LaCuInGa2 [Imm2] by BEEF-vdW -> theoretical band gap 0.00 eV
Ti2ZrRuN4 [P-6m2], under 6 GPa pressure by DFT (PBEsol) -> theoretical band gap 0.00 eV
KBaTa2O6 [Fm-3m] by HSE06 hybrid DFT -> theoretical band gap 0.00 eV
VW4Si3 [I4/mcm] by OFR2 -> theoretical band gap 0.00 eV